DFT results

formula & system & functional & remark & 200 °C forward rate constant, log10(k/s⁻¹) & 300 °C forward rate constant, log10(k/s⁻¹) & 400 °C forward rate constant, log10(k/s⁻¹) & log10(k_rev/s⁻¹) at 300 °C, per site at unit coverages & log10 of the reaction probability per incident gas molecule at 300 °C \\
\hline
reaction Ru(PhEt)(chd)* → Ru(cyclo[C(CHCH3)CHCHCHCHCH])(chd)* + H* on Ru(10-11) & PhEt: ethylbenzene, chd: 1,3-cyclohexadiene & harmonic transition-state theory on rev-vdW-DF2 & this method missed its lab check on barriers & 10.0 & 10.6 & 11.0 & -20.6 & 0.0 \\